At the r2SCAN meta-GGA level, LaY2Al9 (space group R-3m) shows an Im ε_inter at ħω = 3 eV of 18 and an Im ε_inter at ħω = 5 eV of 5.9.
At the r2SCAN meta-GGA level, Sc8As4PS3 (space group R-3m) shows an Im ε_inter at ħω = 0.5 eV of 2.0, an Im ε_inter at ħω = 0.75 eV of 0.78, an Im ε_inter at ħω = 1 eV of 1.0, an Im ε_inter at ħω = 1.25 eV of 2.7, an Im ε_inter at ħω = 1.5 eV of 4.6 and an Im ε_inter at ħω = 2 eV of 7.0.
According to r2SCAN meta-GGA, CoRhAl2 (space group P4/mmm) has an Im ε_inter at ħω = 3 eV of 9.4 and an Im ε_inter at ħω = 5 eV of 6.7.
At the r2SCAN meta-GGA level, Cu5AgAu4 (space group Pmmm) shows an Im ε_inter at ħω = 0.5 eV of 36, an Im ε_inter at ħω = 0.75 eV of 13, an Im ε_inter at ħω = 1 eV of 5.4, an Im ε_inter at ħω = 1.25 eV of 2.9, an Im ε_inter at ħω = 1.5 eV of 1.9 and an Im ε_inter at ħω = 2 eV of 6.3.